NiAl (nickel monoaluminide) (Pmmn, orthorhombic) by DFT-LDA => density of states within about 0.4 eV of the Fermi level 0.429 states/eV per atom, energy relative to the CsCl type structure 68.41 meV/atom